DFT results

HSE06 run on zinc-blende indium monophosphide, point defect Ti_In finished: distance between Ti and its nearest neighbor P in the 0 charge state = 2.47 Å, off-center distance of the Ti dopant, charge state 0 = 0.07 Å
DD-RSH-CAM run on zinc-blende aluminum monophosphide, point defect Ti_i finished: distance between Ti and its nearest neighbor P in the +3 charge state = 2.38 Å, distance between Ti and its nearest neighbor Al in the +2 charge state = 2.59 Å